SCAN run on PbBi₂Se₄, 2D sheet, in-plane uniaxial ε = +1%, ⊥ shortest lattice translation finished: IP = 6.15 eV
DFT (PBE) run on ZrSn₂S₆, 2D sheet finished: IP = 6.66 eV
r2SCAN meta-GGA run on WMoSe4, sheet finished: IP = 5.40 eV
HSE06@PBE run on MgCdCl₄, 2D sheet, in-plane uniaxial ε = -1%, ⊥ shortest lattice translation finished: IP = 8.87 eV